Crystal  Symmetry  expt.  Theory  Result
SnWO4  C2/c  SnWO4 (phase not stated): formation enthalpy = -1163 kJ/mol (298 K)  r2SCAN+rVV10  formation energy -1.98 eV/atom
Cu2MgO4  Fd-3m  -  DFT (r2SCAN)  volume 10.2 Å³/atom
K2PtH4  P4/mmm  -  GW (G0W0 from r2SCAN)  calculated band gap 3.29 eV
Na4CrSbO6  C2  -  r2SCAN+U, with HSE06's ε∞  largest coupling of a longitudinal thickness vibration 0.4 %; largest longitudinal piezoelectric voltage coefficient 17.2 mV m/N; largest harvesting figure e31,f²/ε 0.8 GPa; largest coupling of a shear thickness vibration 0.5 %